Calculated properties

At the HSE06 level, Ga on Al's site next to N on O's site in α-Al2O3 [R-3c] (remark: another spin is within 0.1 eV) shows a net spin moment (charge +1) of 0 μB.
At the HSE06 level, the aluminum-scandium pair (Al_Hf–Sc_Hf) in HfO2 (hafnia) [Pca2_1, #29] (remark: the host may rearrange around Al_Hf–Sc_Hf(0)) shows a net spin moment (charge 0) of 0 μB.